First-principles data

We ran DFT (PBEsol) on trigonal SnGeSi₂O₈ (P3m1, no. 156) and found that its length of lattice vector a is 5.484 Å, its length of lattice vector c is 9.394 Å, its ρ_calc is 2.549 g/cc and its mean distance to the closest neighbouring atom is 1.669 Å.
When h-BN (P63/mmc) is calculated with optB88-vdW, the computed energy gap is 3.6 eV. When it is measured, the band gap is 6.4 eV (hexagonal, approximate).
We ran SevenNet-0 (machine-learned potential) on tetragonal CrNi₄ (I4/m, no. 87) and found that its elastic stiffness c44 is 105.9 GPa.
We ran r²SCAN+rVV10 on monoclinic W₂V₂S₅Te₃ (Cm, no. 8) (+2.4% equibiaxial strain in (100)) and found that its mean atomic volume is 21 Å³/atom.
We ran DFT (PBEsol) on cubic Be₂Ge (Fm-3m, no. 225) (+1.5% equibiaxial strain in (110)) and found that its ρ_calc is 3.880 g/cc, its mean distance to the closest neighbouring atom is 2.319 Å, its minimum first-shell distance around Be is 2.319 Å, its longest Be–X distance (X = first-shell neighbor) is 2.335 Å and its strain perpendicular to the (110) plane is -0.715 %.
We ran DFT (PBE) on tetragonal TaNb₂W₄Al (P4/mmm, no. 123) (+2.4% equibiaxial strain in (110)) and found that its DOS within ~0.2 eV of EF is 0.936 states/eV per atom, its energy difference ΔE with respect to the unstrained lattice is 16.43 meV/atom and its average in-plane stress (tensile positive) is 6.207 GPa.
When trigonal Ga₃P₂Sb (P3m1, no. 156) (constrained to the In₃P₂Sb lattice) is calculated with MACE-MPA-0 (machine-learned potential), the G_VRH is 22.26 GPa, the VRH-averaged elastic modulus E is 44.04 GPa, the elastic stiffness c11 is 50.87 GPa, the elastic stiffness c12 is 3.88 GPa, the elastic stiffness c13 is -2.75 GPa and the elastic stiffness c33 is 34.68 GPa.
When a 2D slab of ZrSSe is calculated with DFT (PBE), the heat of formation is -1.3 eV per atom.
We ran PET-MAD-S 1.6 (machine-learned potential) on CdZnSi (P-6m2) and found that its lowest optical-branch frequency at the BZ center (negative for an imaginary mode) is 13.57 1/cm.
When orthorhombic Mg₄S₂SeTe (Imma, no. 74) (Imma chemical order, 46% hetero-pairs) is calculated with PET-OMat-S (machine-learned potential), the mean atomic volume is 21 Å³/atom.
We ran MACE-MPA-0 (machine-learned potential) on cubic TiMoSi (F-43m, no. 216) and found that its lowest optical-branch frequency at the BZ center (negative for an imaginary mode) is 179.8 1/cm.
When hexagonal ordered Si₀.₅Ge₀.₅C (P-6m2, no. 187) (-2.25% (10-10) biaxial strain, out-of-plane dimension fixed) is calculated with HSE06 hybrid DFT, the computed energy gap is 2.0 eV.